Crystal  Symmetry  Case  Theory  Remark  Result
zinc-blende indium(III) phosphide  -  Be<sub>In</sub>–V<sub>P</sub> complex, charge +2, C3v symmetry, local vibrational mode: the 4th highest of 4 found about its light atoms, 2-fold degenerate, in a phonon gap  r²SCAN  its lab check passed, but had no case like this; the defect has a further local mode, which wasn't calculated; further local modes may be missing  ω<sub>harm</sub> 230 cm⁻¹
diamond-cubic Ge  Fd-3m  C on Ge's site next to N on Ge's site, at the measured lattice, charge 0, C3v symmetry, local vibrational mode: the 3rd highest of 3  RPBE  the cell may be too small  harmonic wavenumber for a supercell of 64 lattice sites with single-k-point sampling 305 cm⁻¹
otherwise H-terminated Si(110)  -  band of the Si-H stretch of SiH2 bonded to Ge and Si (2 modes per cell) at the reacting site after the step Si2H6(g) → Si2H5* + H* (at two bonded surface atoms (bare Si and bare Ge)), A<sub>cell</sub> = 1.3 nm²  GGA-PBEsol  the product may have lower forms  harmonic vibrational frequency (intensity-weighted average) 2105 cm⁻¹
bare Ru(0001)  -  band of the C-H stretch of CH bonded to two C and N (2 modes per cell) at the reacting site after the step SiH3(NiPr2) → SiH3* + NiPr2*, 1.0 nm² cell  GGA-PBEsol  such values missed their lab check in r2SCAN+rVV10; the product may have lower forms  harmonic vibrational frequency (intensity-weighted average) 2530 cm⁻¹
amorphous InGaZnO4 with 6.9 OH per nm²  -  band of the symmetric C-H stretch of CH2 bonded to C and Zn (one mode per cell) at the reacting site after the step O-H* + ZnEt2 → O-ZnEt* + C2H6, 1.2 nm² cell  GGA-PBEsol  such values missed their lab check in r2SCAN+rVV10; one small patch, and a learned potential made the glass; the product may have lower forms  harmonic vibrational wavenumber ν̃ 2953 cm⁻¹
hydroxylated α-Al2O3(0001), with 15.3 bridging OH per nm²  -  band of the antisymmetric C-H stretch of CH3 bonded to C (mixed with the C-H stretch of CH2 bonded to two C; 2 modes per cell) at the reacting site after the step O-H* + Si(nPr)Cl3 → O-Si(nPr)Cl2* + HCl, 1.4 nm² cell  rev-vdW-DF2  such values missed their lab check in r2SCAN+rVV10; the product may have lower forms  harmonic vibrational frequency (intensity-weighted average) 2978 cm⁻¹
α-cristobalite SiO2(101) with 4.9 single silanols per nm²  -  band of the bend of OH bonded to Si (the highest in wavenumber of 4 such; one mode per cell) at the reacting site after the step O-H* + Si(nPr)(OMe)3 → O-Si(nPr)(OMe)2* + MeOH, 1.6 nm² cell  r2SCAN+rVV10  such values missed their lab check in r2SCAN+rVV10; the product may have lower forms  harmonic vibrational wavenumber ν̃ 1051 cm⁻¹; harmonic wavenumber after deuteration (H → D) 796 cm⁻¹
alpha-gallium(III) nitride  -  B<sub>Ga</sub>–Mn<sub>Ga</sub> complex, charge +2, Cs symmetry, local vibrational mode: the 2nd highest of 8 found about its light atoms  RPBE at r2SCAN's lattice  -  ω<sub>harm</sub> 933 cm⁻¹
hydroxylated monoclinic HfO<sub>2</sub>(-111) slab carrying 2.3 bridging and 2.3 terminal OH groups per square nanometer  -  band of the bend of OH bonded to two Hf (the highest in wavenumber of 3 such; one mode per cell) at the reacting site after the step O-H* + HfBr4 → O-HfBr3* + HBr, A<sub>cell</sub> = 1.3 nm²  rev-vdW-DF2  such values missed their lab check in r2SCAN+rVV10; the product may have lower forms  harmonic vibrational wavenumber ν̃ 1080 cm⁻¹
bare Mo(110)  -  band of the antisymmetric deformation of CH3 bonded to In and Mo (the lower in wavenumber of 2 such; one mode per cell) at the reacting site after the step InMe3 → InMe2* + Me*, 1.1 nm² cell  GGA-PBEsol  such values missed their lab check in r2SCAN+rVV10; the product may have lower forms  harmonic vibrational wavenumber ν̃ 1185 cm⁻¹
pristine Rh(111)  -  band of the antisymmetric C-H stretch of CH3 bonded to O (2 modes per cell) at the reacting site before the step OMe* + H* → MeOH (earlier: MeOH dissociates at a bond to H), A<sub>cell</sub> = 1.0 nm²  rev-vdW-DF2  such values missed their lab check in r2SCAN+rVV10  harmonic vibrational frequency (intensity-weighted average) 3007 cm⁻¹
BN  F-43m  interstitial N, charge 0, D2 but nearly D2d symmetry, local vibrational mode: the 2nd highest of 2  r²SCAN  may lie within the host's longitudinal optical band  ω<sub>harm</sub> 1372 cm⁻¹; harmonic LVM frequency (defect nitrogen as ¹⁵N instead of ¹⁴N) 1353 cm⁻¹